First-principles data

formula, space group, theory, result
ZnV3O8, P21/m, r2SCAN+U, average net Bader charge per Zn atom 1.48 e; average net Bader charge per V atom 2.27 e; average net Bader charge per O atom -1.04 e
Na2HPO3·5H2O, Pmn21, r2SCAN+rVV10, average net Bader charge per Na atom 0.89 e; average net Bader charge per H atom 0.51 e; average net Bader charge per P atom 3.66 e; average net Bader charge per O atom -1.38 e